Computed values

amorphous Ga-Zn oxide (Ga:Zn = 5:1), O atom (bonded to 3 Ga at 1.86 to 1.90 Å), defect-free, quenched sample 5 by LAK on r2SCAN geometries (remark: such values missed their lab check; a learned potential made the glass) -> ¹⁷O quadrupolar coupling constant C_Q 5.92 MHz
amorphous In-Ga-O with In:Ga = 1:5, O atom (bonded to 3 Ga; 2.45 Å from the defect) at interstitial H (charge -1; as H on metal; nearest metals Ga at 1.6 Å, Ga at 1.9 Å, Ga at 2.6 Å, Ga at 2.9 Å and Ga at 3.0 Å) by LAK on r2SCAN geometries (remark: such values missed their lab check; a learned potential made the glass; usually not the lowest form at this charge) -> ¹⁷O quadrupolar coupling constant C_Q 5.93 MHz